Simulation summary

Crystal, System, Method, Remark, ∫(ρ↑ − ρ↓) dV over the atom's Voronoi cell [electrons]
diamond cubic elemental silicon, "nearest-neighbor Va(Si)–Se(Si) pair, charge -1, spin 1/2, about Cs symmetry, nucleus: Si with 4 Si at 2.36 Å, 4.05 Å from the atom with the most spin, mean of 2 alike", r²SCAN on HSE06 geometries, sensitive to the k-mesh, 0.017